| formula | theory | remark | E(substitutional In) − E(most stable In state there) [eV] | substitutional indium–iridium vacancy pair energy relative to the most stable indium state there [eV] |
|---|---|---|---|---|
| intragranular diffusion of In in bulk Ir | DFT-PBEsol | the same calculation in r2SCAN missed its lab check | 0.00 | 1.52 |